Calculated properties

Crystal, Symmetry, Case, Functional, Remark, ²⁷Al Fermi contact coupling A_iso [MHz], b(²⁷Al) = (A∥ − A_iso)/2 [MHz]
wurtzite AlN, P63mc, "Os on Al's site, charge +3, spin 1, about C3v symmetry, nucleus: Al with 4 N at 1.84 to 2.03 Å, 3.1 Å from the atom with the most spin, mean of 3 alike", DD-PBE0 on HSE06 geometries, the isotropic part lacks core polarization, 8.98, 1.76